Calculations on AlInBi4Se8 [P2/m] (+1% uniaxial strain along [100]) with CHGNet 0.3.0 (machine-learned potential) yield a volume of 27 Å³ per atom. Calculations on BaLaNO [R3m, rhombohedral] ((0001)-plane biaxial strain: -0.8%) with r²SCAN yield a volume of 20 Å³ per atom.